DFT results

| Formula | Space group | System | Theory | Thermoelectric power (TEP) at 600 K with doping of 1e+18 per cubic centimetre [μV K⁻¹] | Thermoelectric power (TEP) at 600 K with doping of 1e+19 per cubic centimetre [μV K⁻¹] | Thermoelectric power (TEP) at 600 K with doping of 1e+20 per cubic centimetre [μV K⁻¹] | Thermoelectric power (TEP) at 600 K with doping of 1e+21 per cubic centimetre [μV K⁻¹] |
|---|---|---|---|---|---|---|---|
| CaMgIn$_4$S$_8$ | #160 | p-type carriers | HSE06 + SOC | 763 | 566 | 372 | 198 |
| H₄LiN₂Rb | Pnma, orthorhombic | p-type conduction | HSE06 + SOC | 743 | 544 | 346 | 153 |
| ordered Cd$_{0.5}$Zn$_{0.5}$O | #31 | p-type carriers | HSE06 + SOC | 756 | 557 | 361 | 174 |
| GaAlP$_2$S$_8$ | #16 | p-type carriers | HSE06 + SOC | 682 | 484 | 290 | 118 |